Computed values

As4Te3Se3(1 0 0) surface [Cm, No. 8] | r²SCAN+rVV10 (remark: from the mean of two unlike faces) | semi-local DFT electron affinity (EA): 4.42 eV | ionization energy (IE) calculated with a semilocal XC functional: 4.77 eV
TaVO4(1 0 0) surface [I41md, No. 109] | r²SCAN+rVV10 | semi-local DFT electron affinity (EA): 4.96 eV | ionization energy (IE) calculated with a semilocal XC functional: 5.41 eV
CsLa2I7(1 3 0) surface [Cmmm, No. 65] | r²SCAN+rVV10 (remark: about 0.5 eV less on a face of like energy; the crystal distorts in a learned potential) | semi-local DFT electron affinity (EA): 3.87 eV | ionization energy (IE) calculated with a semilocal XC functional: 6.37 eV
HfGeO4 [I41/a], (001) surface | r²SCAN | semi-local DFT electron affinity (EA): 3.04 eV | ionization energy (IE) calculated with a semilocal XC functional: 8.06 eV